First-principles data

Calculations on spinel LiS₄Ti₂ with GGA-PBE yield a volume of 19 Å³ per atom.